Calculated properties

* trigermanium tetranitride [I-43d], pressurized to 6 GPa: LDA calculated minimum direct band gap 2.290 eV
* TlPbBr3 [Pm-3m]: PBEsol hole effective mass m_h* harmonically averaged over directions 0.125 m_e, shear modulus (VRH average) 6.70 GPa, Hill Young's modulus E_H 18.29 GPa, C11 55.88 GPa, C12 5.95 GPa
* GaP [R-3m], +3.6% biaxial strain in the (0001) plane, other dimensions held: r2SCAN calculated band gap E_g 1.1 eV [observed: unstrained GaP (phase not stated): band gap = 2.25 eV (300 K, thermal band gap)]
* Zr2TiSSe5 [Cm], under uniaxial strain of +1% in the [010] direction: r2SCAN+D3(BJ) mean atomic volume 24 A^3/atom
* Cu2SnGeO6 [R3]: SevenNet-l3i5+D3(BJ) (machine-learned potential) formation energy per atom -1.1 eV per atom
* CuCrTiS4 [Ima2]: MACE-MPA-0 (machine-learned potential) formation energy per atom -0.9 eV per atom
* 1T-HfSe2 [P-3m1]: rev-vdW-DF2 shear modulus (VRH average) 24.51 GPa, Hill Young's modulus E_H 59.72 GPa, C11 121.1 GPa, C12 24.37 GPa, C13 9.59 GPa
* Sr2CaO3 [P-3m1], +2.4% biaxial strain parallel to (0001): SevenNet-0 (machine-learned potential) E(ε) − E(0) 10.18 meV/atom, average in-plane stress (σ_xx + σ_yy)/2 (tensile > 0) 4.039 GPa